First-principles data

At the r2SCAN+rVV10 level, KAlS2 (space group P2_12_12_1, orthorhombic) shows a net magnetic moment μ of 0.00 μB/atom.
At the r2SCAN+rVV10 level, Sr4FeO5 (space group Immm) shows a net magnetic moment μ of 0.00 μB/atom.
At the DFT (r2SCAN) level, Li4VO4Cl (space group P2_1, monoclinic) shows a net magnetic moment μ of 0.00 μB/atom.
According to r2SCAN+rVV10, VO(OH) (space group P2_1/c, monoclinic) (remark: the magnetic order is undecided) has a net magnetic moment μ of 0.50 μB/atom.
At the r2SCAN+D4 level, PtOF2 (space group P21/m) shows a net magnetic moment μ of 0.00 μB/atom.
At the DFT (r2SCAN) level, Cs3Br2Cl3 (space group P4/mmm, tetragonal) shows a net magnetic moment μ of 0.00 μB/atom.
According to DFT (r2SCAN), Ba2SrY4O9 (space group R3, rhombohedral) has a net magnetic moment μ of 0.00 μB/atom.
According to r2SCAN+rVV10, SbBrCl2 (space group Pnma, orthorhombic) has a net magnetic moment μ of 0.00 μB/atom.